Calculated properties

Q: What does r2SCAN meta-GGA give for RbK3N4F2 in Cm?
A: The shortest center-to-vertex distance in the Rb coordination polyhedron is 2.780 angstrom and the longest Rb bond length in the first coordination shell is 3.136 angstrom.

Q: What does r2SCAN meta-GGA give for the rubidium silver gold sulfide RbAg2AuS2 in C2/m?
A: The shortest center-to-vertex distance in the Rb coordination polyhedron is 3.569 angstrom and the longest Rb bond length in the first coordination shell is 4.167 angstrom.

Task: estimate the HSE06 hybrid DFT result for CsK2RbAu2P2 in Pm.
Answer: shortest center-to-vertex distance in the Rb coordination polyhedron 3.458 angstrom and longest Rb bond length in the first coordination shell 4.140 angstrom

Task: estimate the r2SCAN meta-GGA result for Rb2OsO2F4 in C2/m.
Answer: shortest center-to-vertex distance in the Rb coordination polyhedron 2.946 angstrom and longest Rb bond length in the first coordination shell 3.273 angstrom